First-principles data

TASK predicts that interstitial O near the a-Al$_2$O$_3$/a-InGa$_3$Zn$_2$O$_8$ interface (at a depth of 5.4 Å in amorphous Al$_2$O$_3$ from interface 1, bonded to 1 Al + 1 O for q = 0 and to 3 Al for q = -2) (remark: one site in one model; the same calculation in HSE06 missed its lab check) has an effective correlation energy U (charge -1) of -1.03 eV.

DFT (r2SCAN) predicts that gallium vacancy in the vicinity of the interface between a pseudomorphic In$_{0.5}$Ga$_{0.5}$As layer and InP(001) (depth 2.3 Å in In$_{0.5}$Ga$_{0.5}$As from interface 1, 4 As nearest neighbours) (remark: one site in one model; the defect moves or rebonds away from this site; not converged with the cell's size; the same calculation in HSE06 missed its lab check) has an effective correlation energy U (charge 0) of -0.14 eV, an effective correlation energy U (charge -1) of -0.19 eV and an effective correlation energy U (charge -2) of 0.33 eV.

DFT (r2SCAN) predicts that an O vacancy near the o-HfO$_2$(100)/a-SiO$_2$ interface (0.3 Å from interface 2 on the o-HfO$_2$ side, site with 2 Hf and 1 Si neighbours) (remark: one site in one model; a nearby site is lower; a lower state of another sort isn't counted; the same calculation in HSE06 missed its lab check) has an effective correlation energy U (charge 0) of 2.54 eV.

DFT (r2SCAN) predicts that interstitial O in amorphous In-Ga-Zn oxide (In:Ga:Zn = 2:1:1) (at a site where it rests at charge 0 as a peroxide ion, with O bonded to In at 2.18 Å, Ga at 2.19 Å, In at 2.24 Å, and O bonded to In at 2.11 Å) (remark: a learned potential made the glass; not checked against measurements, and a related check on crystals missed; a single hole may be bound too weakly; one site in one model; a lower form of another sort isn't counted) has an effective correlation energy U of -0.92 eV.